Computed values

F-decorated V_N near the interface between Si$_3$N$_4$ and the polar Al$_{0.25}$Ga$_{0.75}$N surfaces, site in Al$_{0.25}$Ga$_{0.75}$N, distance to interface 1 = 3.9 Å, Al$_{0.25}$Ga$_{0.75}$N(0001) metal face next to Si$_3$N$_4$ by DFT (r2SCAN) (remark: one site in one model; a metastable level in HSE06; the same calculation in HSE06 missed its lab check) => Fermi level position above the Al$_{0.25}$Ga$_{0.75}$N VBM where the stable charge state changes between +2 and +1 2.24 eV, Fermi level position above the Al$_{0.25}$Ga$_{0.75}$N VBM where the stable charge state changes between +1 and 0 1.91 eV
S substituted for the threefold-coordinated N of a dangling bond backed by three Ga, near the interface of SiO$_2$ with the polar faces of Al$_{0.25}$Ga$_{0.75}$N, distance from interface 2 1.1 Å, within Al$_{0.25}$Ga$_{0.75}$N, (000$\bar{1}$) N-face in contact with SiO$_2$ by hybrid DFT (HSE06) (remark: one site in one model; a metastable level; the defect moves or rebonds away from this site; this method missed its lab check) => Fermi level position above the Al$_{0.25}$Ga$_{0.75}$N VBM where the stable charge state changes between +2 and +1 1.64 eV